formula; symmetry; case; method; remark; result
Ta4Ru2NiPdSn4; I-4; -; HSE12s; doubtful; orientationally averaged effective hole mass (harmonic average) 0.584 mₑ
InGaAlP₃; Cc; -; WC; -; orientationally averaged effective hole mass (harmonic average) 0.240 mₑ
SrSiAs2; I-42d; -; PBEsol+D3(BJ); -; orientationally averaged effective hole mass (harmonic average) 0.251 mₑ
SnGeS₂Se₂; P2₁/m; -; EV93; -; orientationally averaged effective hole mass (harmonic average) 0.679 mₑ
TlIn₂N₃O₆; C2; -; r2SCAN; doubtful; orientationally averaged effective hole mass (harmonic average) 1.200 mₑ
Zn₂AlInN₂O₂; Pc; -; mBEEF; -; "orientationally averaged effective hole mass (harmonic average) 0.665 mₑ; median ħω of optical transitions 7.710 eV"
InGa₂TeSSe; Cm; -; r2SCAN-L; -; orientationally averaged effective hole mass (harmonic average) 0.708 mₑ
Rb₂NiBr₅; I4mm; -; PBEsol; -; orientationally averaged effective hole mass (harmonic average) 1.637 mₑ
ordered Sc₂Te₁.₅Se₁.₅; C2; -; OFR2; -; orientationally averaged effective hole mass (harmonic average) 0.279 mₑ
Zn₃Se₂Te; P31m; -; PBEsol; -; orientationally averaged effective hole mass (harmonic average) 0.232 mₑ
CsKNa2Te2; P21/m; -; r2SCAN; -; orientationally averaged effective hole mass (harmonic average) 1.079 mₑ
VSe₂N₃Cl₂; P1̄; -; r2SCAN+D3(BJ); -; orientationally averaged effective hole mass (harmonic average) 3.484 mₑ
CaMnF₆; C2/m; -; r2SCAN+rVV10; doubtful; orientationally averaged effective hole mass (harmonic average) 5.824 mₑ
Ga2SeS; R3m; sheet, 2 layers; LDA; -; orientationally averaged effective hole mass (harmonic average) 2.819 mₑ
Cs₂YbBrCl₃; Immm; -; HSE06; doubtful; orientationally averaged effective hole mass (harmonic average) 7.612 mₑ
Sr8TeSe3H8; C2/m; -; HSE06; doubtful; orientationally averaged effective hole mass (harmonic average) 0.731 mₑ
SnGeSTe; Pm; two-dimensional structure, 2-layer slab; rVV10; doubtful: the gap is so narrow that the bands may be inverted; orientationally averaged effective hole mass (harmonic average) 0.228 mₑ
Hf₃Pt₂Se₁₀; C2/m; two-dimensional structure, 1-layer; GAM; -; orientationally averaged effective hole mass (harmonic average) 0.390 mₑ
Al₇BSb₈; Imm2; -; TASK; -; orientationally averaged effective hole mass (harmonic average) 0.333 mₑ
Pb₃SeSTe; C2/c; -; r2SCAN; doubtful; orientationally averaged effective hole mass (harmonic average) 0.129 mₑ
CsKTeSe; P3m1; -; PBEsol; -; "orientationally averaged effective hole mass (harmonic average) 1.545 mₑ; GH 6.31 GPa; Young's modulus (Voigt–Reuss–Hill average) 16.41 GPa; c11 25.36 GPa; c12 13.87 GPa; c13 9.37 GPa"
LuSbI₆; C2; -; r2SCAN+D3(BJ); -; orientationally averaged effective hole mass (harmonic average) 1.014 mₑ
InAl₄AsP₄; Imm2; -; PBEsol; -; orientationally averaged effective hole mass (harmonic average) 0.415 mₑ
Ga₂AlB₂P₅; Cm; -; MS1; -; orientationally averaged effective hole mass (harmonic average) 0.321 mₑ
ScGeTaO6; P42nm; -; r2SCAN; -; orientationally averaged effective hole mass (harmonic average) 1.916 mₑ
Cs5HF4; I4/m; -; r2SCAN; doubtful; orientationally averaged effective hole mass (harmonic average) 1.763 mₑ
CdZn₄SeS₃Te; C2; -; r2SCAN; -; "orientationally averaged effective hole mass (harmonic average) 0.504 mₑ; CdZn₄Se₄Te–CdZn₄S₄Te mixing energy (Imm2 endmembers as reference) 4.999 meV per atom"
Al5Ga3P4As4; Cm; -; PBEsol; -; "orientationally averaged effective hole mass (harmonic average) 0.312 mₑ; GH 40.91 GPa; Young's modulus (Voigt–Reuss–Hill average) 103.0 GPa; max. Γ phonon freq. (computed cell) 420.1 1/cm; Ga₂PAs–Al₂PAs mixing energy (P21/m endmembers as reference) -8.412 meV per atom; Poisson's ratio νH in the Hill approximation 0.259"
HfGeO4; I41/amd; -; PBEsol; -; "orientationally averaged effective hole mass (harmonic average) 2.315 mₑ; GH 91.61 GPa; Young's modulus (Voigt–Reuss–Hill average) 240.9 GPa; c11 384.9 GPa; c12 83.34 GPa; c13 143.9 GPa"
Cs₂K₂TeSe; Imma; -; r2SCAN; -; "orientationally averaged effective hole mass (harmonic average) 1.736 mₑ; GH 5.28 GPa; Young's modulus (Voigt–Reuss–Hill average) 14.09 GPa; CsKSe–CsKTe mixing energy (P4/nmm endmembers as reference) 8.862 meV per atom; Poisson's ratio νH in the Hill approximation 0.335; aggregate compressional wave velocity VP 2.480 km s⁻¹"
CdHgMgO₃; Cc; -; PBEsol+D3(BJ); doubtful; orientationally averaged effective hole mass (harmonic average) 0.344 mₑ
GeHfO₃; R3m; -; r2SCAN; -; orientationally averaged effective hole mass (harmonic average) 1.522 mₑ